Calculated properties

one-shot HSE06 on r²SCAN+rVV10 orbitals and geometries run on a free-standing (001) film of 6 cation layers cut from polar orthorhombic (Pca21) HfO2, polar axis c, with 1 × (3 O replaced by 2 N) on each face per 26 Å² cell, faces named by its polarization as cut (remark: not checked against measurements) finished: parent bulk phase energy with the monoclinic (P21/c) bulk set to zero = 71.9 meV per cation
r²SCAN on r²SCAN+rVV10 geometries run on a free-standing (001) film of 4 cation layers cut from polar orthorhombic (Pca21) ZrO2, polar axis c, 1×2 cell, with 1 × (O²⁻ added on the positive face and O²⁻ taken off on the negative face) per 53 Å² cell (remark: not checked against measurements) finished: parent bulk phase energy with the monoclinic (P21/c) bulk set to zero = 50.0 meV per cation
r²SCAN+rVV10 run on free-standing Hf0.5Zr0.5O2 slab (parent phase: polar orthorhombic Pca21, orientation: (100), cation layers: 3), polar axis c, Hf and Zr in alternate planes, bare, faces named by its polarization as cut (remark: not checked against measurements) finished: parent bulk phase energy with the monoclinic (P21/c) bulk set to zero = 38.7 meV per cation